Within r2SCAN-D4/SMD//B3LYP-D4, the reaction of SiF3(OHf(OH)3) with H3PO4 in water to give SiF3(OP(O)(OH)2) and Hf(OH)4 (undissociated molecules at 1 mol/L in pure water, no explicit solvent) (remark: checked against only a few measurements) is found to have a reaction Gibbs energy ΔrG at 25 °C of 51.1 kJ/mol.

Within PBE0-D3(BJ)/SMD//B3LYP-D4, the reaction CH3C(O)OOH + Si(OH)3(SiH2PH2) → CH3COOH + Si(OH)3(OSiH2PH2) in aqueous solution (undissociated molecules at 1 mol/L in pure water, no explicit solvent) (remark: checked against only a few measurements) is found to have a reaction Gibbs energy ΔrG at 25 °C of -524.4 kJ/mol.

Within DLPNO-CCSD(T)/CBS//B3LYP-D4 plus ωB97M-V/SMD solvation, the reaction of [SiF3(BH3)]⁻ with H2O in water to give [BH4]⁻ and SiF3(OH) (undissociated molecules at 1 mol/L in pure water, no explicit solvent) (remark: checked against only a few measurements) is found to have a reaction Gibbs energy ΔrG at 25 °C of -54.5 kJ/mol.

Within ωB97M-V/SMD//B3LYP-D4, the aqueous reaction CH3C(O)OOH + H12Si6 (SMILES [SiH2]1[SiH2][SiH2][SiH2][SiH2][SiH2]1) → CH3COOH + H12OSi6 (SMILES O1[SiH2][SiH2][SiH2][SiH2][SiH2][SiH2]1) (undissociated molecules at 1 mol/L in pure water, no explicit solvent) (remark: checked against only a few measurements) is found to have a reaction Gibbs energy ΔrG at 25 °C of -480.3 kJ/mol and a ΔE_rxn (electronic) of -486.7 kJ/mol.

Within LC-ωPBE-D3(BJ)/SMD//B3LYP-D4, the reaction H2O + Si(OH)3(CF3) → CHF3 + Si(OH)4 in aqueous solution (undissociated molecules at 1 mol/L in pure water, no explicit solvent) (remark: checked against only a few measurements) is found to have a reaction Gibbs energy ΔrG at 25 °C of -134.4 kJ/mol.

Within ωB97M-V/SMD//B3LYP-D4, the reaction H2O2 + Se(GeH3)(GeH2OH) → H2O + Se(GeH3)(OGeH2OH) in aqueous solution (undissociated molecules at 1 mol/L in pure water, no explicit solvent) (remark: checked against only a few measurements) is found to have a reaction Gibbs energy ΔrG at 25 °C of -188.1 kJ/mol and a ΔE_rxn (electronic) of -202.2 kJ/mol.

the reaction of [SiF3(SiH2BH3)]⁻ with CH3C(O)OOH in water to give [SiF3(OSiH2BH3)]⁻ and CH3COOH (undissociated molecules at 1 mol/L in pure water, no explicit solvent) was studied in DLPNO-CCSD(T)/CBS//B3LYP-D4 plus ωB97M-V/SMD solvation (remark: checked against only a few measurements), where its reaction Gibbs energy ΔrG at 25 °C equals -539.4 kJ/mol.